Formula	Symmetry	System	Method	Remark	Work function [eV]
Hf3VS2Se6	#8	freestanding sheet, 2 layers	DFT (LDA)	-	5.8
VPdS2 (11-20)	#187	9.2 Å film	DFT (PBEsol)	-	4.6
Y5ScAl4 (110)	#123	10.1 Å film	DFT (r2SCAN)	-	3.4
Hf2PtS3Se3	-	Bi substituting for Se (site 1 of 3) in a sheet, 1 in 9	DFT (LDA)	doubtful	5.2